DFT results

α-cristobalite SiO2 (101) with silanol number α_OH = 4.9 nm⁻² (single silanols), O atom (in C8H19N2OW; bonded to H and W; accepting an H bond from O, donating an H bond to O) of the adsorbed product of the step O-W(NtBu)2(NMe2)* + H2O → O-W(NtBu)2(OH)* + HNMe2 (earlier: W(NtBu)2(NMe2)2 binds at O-H and loses NMe2 as HNMe2), at a coverage of 0.61/nm²
functional: r2SCAN on r2SCAN+rVV10 geometries
remark: the product may have lower forms
Bader charge on O in the ground state: -1.22 e
O Bader charge (core-hole state, incl. hole charge): -0.80 e
Bader electrons gained by the adsorbate upon core-hole creation (overestimates the charge transfer): 0.15